tetragonal CsGa$_2$LiS$_4$ (I$\bar{4}$) | GAM | average electron effective mass 0.38 mₑ
trigonal AsB$_3$PSb (P3m1) | TASK | average electron effective mass 0.29 mₑ
CaCd2ZnO4 (Imma) | LDA | average electron effective mass 0.21 mₑ
Li3MoS3F3 (R3) | optB88-vdW | average electron effective mass 0.87 mₑ
trigonal Bi$_2$LaLi$_2$Na (P$\bar{3}$m1) | r2SCAN | average electron effective mass 0.43 mₑ
Na2TeF6 (P-31m) | PBEsol | average electron effective mass 1.20 mₑ
cubic O$_6$PbSr$_2$Ti (Fm$\bar{3}$m) | r2SCAN | average electron effective mass 0.38 mₑ
orthorhombic Ga$_2$InP$_2$Sb (Imm2) | TASK | average electron effective mass 0.11 mₑ
Mg2BeZn3Te6 (P3m1) | r2SCAN | average electron effective mass 0.15 mₑ
hexagonal Al$_2$P$_2$Sr (P6$_3$/mmc) | r2SCAN | average electron effective mass 0.41 mₑ
monoclinic Al$_2$S$_4$Te (C2/m) | rVV10 | average electron effective mass 0.38 mₑ
monoclinic H$_2$O$_3$PRbS (Cm) | PBEsol | average electron effective mass 0.44 mₑ
YAgS2 (C2) | vdW-DF3-opt1 | average electron effective mass 0.47 mₑ
trigonal Al$_3$As$_2$GaSb$_2$ (P3m1) | HSE06 | average electron effective mass 0.08 mₑ
monoclinic C$_3$ClN (P2$_1$/m) | vdW-DF3-opt1 | average electron effective mass 1.04 mₑ
In3P2As (P-4m2) | r2SCAN | average electron effective mass 0.05 mₑ
tetragonal Cd$_2$S$_4$SeZn$_3$ (I$\bar{4}$m2) | HSE06 | average electron effective mass 0.17 mₑ
InGa3Sb4Se4 (Cm) | HSE06+D3(BJ) | average electron effective mass 0.55 mₑ
tetragonal Au$_6$NbS$_8$Ta (P$\bar{4}$m2) | r2SCAN-L | average electron effective mass 0.25 mₑ
trigonal O$_6$SeSnSr (P312) | PBEsol | average electron effective mass 0.47 mₑ
orthorhombic AsCaMgSbSr (Cmc2$_1$) | r2SCAN | average electron effective mass 0.32 mₑ
MgHg3S2SeTe (Cm) | HSE06 | average electron effective mass 0.07 mₑ
rhombohedral AsCaSY (R3m) | LMBJ | average electron effective mass 0.36 mₑ
monoclinic Cs$_4$S$_4$SeTe (Cm) | LDA | average electron effective mass 0.56 mₑ
cubic CdCl$_6$Cs$_2$Sr (Fm$\bar{3}$m) | TASK | average electron effective mass 0.61 mₑ
rhombohedral BiCaClMg (R$\bar{3}$m) | LDA | average electron effective mass 0.33 mₑ
InAl2Ga2As5 (Imm2) | r2SCAN | average electron effective mass 0.08 mₑ
trigonal Hf$_3$SSe$_5$ (P31m) | rVV10 | average electron effective mass 0.50 mₑ
tetragonal zirconium orthogermanate (I4$_1$/amd) | LAK | average electron effective mass 0.68 mₑ
orthorhombic gallium orthotantalate (Cmmm) | rSCAN | average electron effective mass 0.66 mₑ
ZnAlPO (Pca21) | AK13 | average electron effective mass 0.36 mₑ
rhombohedral CdS$_3$SeZn$_3$ (R3m) | r2SCAN | average electron effective mass 0.17 mₑ